crystal; symmetry; case; theory; remark; result
ThCr2Si2-type BaPd₂As₂; I4/mmm, no. 139; -; vdW-DF-cx; doubtful: it includes the strain energy of another functional's geometry; ΔEf -0.8 eV/atom
intermetallic Ag₃Zn; Pm-3m, no. 221; (111)-oriented surface, 6.9 Å film; PBEsol; doubtful; density of states within about 0.2 eV of the Fermi energy 0.329 states/eV per atom
MgGa2GeN4; Pmm2; Bi substituting for Ge, under +2% of biaxial strain in the (001) plane (on the ordered crystal's own axes), 1 in 4; PBEsol; -; "lattice parameter a 3.248 Å; b-axis length 6.614 Å; unit-cell parameter c 4.523 Å; average nearest-neighbor distance at the 4-coordinate dopant site 2.204 Å; volume change per atom 2.836 %"
magnesium cadmium chloride Mg₂CdCl₆; P-31m, no. 162; -; PBE+D3(BJ); -; ΔEf -1.7 eV/atom
intermetallic Li₃Cd; Fm-3m, no. 225; (110)-oriented surface, 9.3 Å film; PBE+D3; -; vacuum work function 3.1 eV
scandium platinum silicide Sc₂Pt₃Si₂; Pbam, no. 55; (010)-oriented surface, 8.7 Å film; PBE; doubtful: it includes the strain energy of another functional's geometry; specific surface energy 1.9 J/m2
ordered MgS₀.₅Se₀.₅; R3m, no. 160; (11-20)-oriented surface, 6.1 Å film; r2SCAN; -; ionization potential (IP) 6.2 eV
Al₂InGaN₃As; Amm2, no. 38; -; PBEsol; -; mean interatomic distance between aluminum and its 3 nearest neighbouring atoms 1.929 Å
yttrium aluminum germanide YAl₂Ge₂; P-3m1, no. 164; (11-20)-oriented surface, 6.4 Å film; PBEsol; -; density of states within about 0.2 eV of the Fermi energy 0.318 states/eV per atom
palladium platinum germanide Pd₅PtGe₃; Amm2, no. 38; (010)-oriented surface, 11.5 Å film; PBEsol; -; specific surface energy 1.5 J/m2
rhombohedral Ca₃SiO₅; -; Na replacing Ca (NaCa) (site 3 of 3), 1 in 9; AM05; -; "net μ_spin per cell 1 μB; largest single-site spin moment (m_max) 0.489 μB"
HfTiCO; R3m; Zr substituting for Ti, 1 in 7; PBE; doubtful: it includes the strain energy of another functional's geometry; energy of substitution 0.0 eV
In₂GaSbAs₂; P3m1, no. 156; -; r2SCAN; -; "lattice parameter a 4.327 Å; unit-cell parameter c 21.25 Å"
WGeSi; Amm2; Ga substituting for Ge (next to 5 Ge and 5 W), 1 in 8; vdW-DF-cx; doubtful: it includes the strain energy of another functional's geometry; energy of substitution -0.3 eV
ordered NiGe₀.₅Si₀.₅; Pmc2₁, no. 26; (010)-oriented surface, 5.6 Å film; PBE; doubtful: it includes the strain energy of another functional's geometry; specific surface energy 1.9 J/m2
FeTi₂S₂Se₂; C2/m, no. 12; (001)-oriented surface, 5.2 Å film; PBE; doubtful; density of states within about 0.2 eV of the Fermi energy 0.662 states/eV per atom
scandium indium oxide ScInO₃; R3c, no. 161; -; PBE; -; low-frequency dielectric constant 18
intermetallic Li₂Mg; Cmcm, no. 63; (100)-oriented surface, 7.3 Å film; PBEsol; -; vacuum work function 3.4 eV
strontium copper oxide SrCuO₂; Cmcm, no. 63; neutral Li in an interstitial position (Liᵢ), 32-atom cell; r2SCAN; -; density of states within about 0.4 eV of the Fermi energy 0.194 states/eV per atom
CsAg₂Cl₂I; P2₁/m, no. 11; -; PET-OMat-S (machine-learned potential); -; bulk modulus B0 6 GPa
CrB-type TaB; -; neutral Ta vacancy defect (VTa), 28-atom cell; r2SCAN; -; density of states within about 0.4 eV of the Fermi energy 0.247 states/eV per atom
Si₂N₂O; Cmc2₁, no. 36; neutral interstitial Si (Siᵢ), 30-atom cell, from the pure elements; r2SCAN; doubtful: it includes the strain energy of another functional's geometry; E_form 5.9 eV
magnesium cadmium zinc oxide MgCdZn₂O₄; Amm2, no. 38; Ag replacing Cd (AgCd), 1 in 4; MS2; doubtful; calculated widest band gap in the vicinity of the Fermi level 0.507 eV
Ni3S4; I41/amd; Mg substituting for Ni (6-fold site), 1 in 12; PBEsol; -; density of states within about 0.4 eV of the Fermi energy 0.583 states/eV per atom